DFT results

crystal & system & functional & remark & result \\
\hline
amorphous ternary oxide containing indium and gallium in a mole ratio of 3 to 1 & O atom (of a hydroxyl; neighbours In at 2.25 Å (which has 6 O), In at 2.25 Å (6 O), In at 2.63 Å (6 O); H at 0.972 Å; 0.97 Å from the defect) at interstitial H (charge +1; as a hydroxyl; nearest metals Ga at 2.5 Å, In at 2.5 Å, In at 2.6 Å, In at 2.6 Å and In at 3.1 Å) & LAK ΔSCF on r²SCAN geometries & a learned potential made the glass; without the cell's charged background, about 0.2 eV higher per unit of positive charge & core-electron binding energy shift ΔCEBE of O 1s from the O mean in the defect-free film 1.72 eV \\
reaction SiH3CH3* → CH3* + SiH3* on Co/Si-terminated CoSi(100) precovered with 1.9 (EtCp) per nm² & lateral cell area: 1.56 nm² & rev-vdW-DF2 & this method missed its lab check on clean surfaces' barriers; it may split as it lands & E$_a$ from the adsorbed reactant 0.94 eV \\